1. β-Si3N4(0001) with 6.0 NH2 and 6.0 NH per nm², band of the N-H stretch of weakly hydrogen-bonded NH bonded to two Si (the lower in wavenumber of 2 such; one mode per cell) at the reacting site before the step N-HfCl3* + NH3 → N-HfCl2(NH2)* + HCl (earlier: HfCl4 binds at N-H and loses Cl as HCl), 1.5 nm² cell: DFT (PBEsol) mean length of the stretching bonds 1.041 Å
2. gaseous MgH(NiPr2), name: (diisopropylamido)hydridomagnesium: G0W0@ωB97X-D3(BJ)//ωB97X-D3(BJ) (remark: not checked against measurements) binding energy of occupied level 8 (counted from the highest, with levels of like energy grouped) 13.9 eV, binding energy of occupied level 9 (counted from the highest, with levels of like energy grouped) 14.4 eV, binding energy of occupied level 10 (counted from the highest, with levels of like energy grouped) 14.8 eV, binding energy of occupied level 11 (counted from the highest, with levels of like energy grouped) 15.3 eV, binding energy of occupied level 12 (counted from the highest, with levels of like energy grouped) 15.6 eV, binding energy of occupied level 13 (counted from the highest, with levels of like energy grouped) 16.3 eV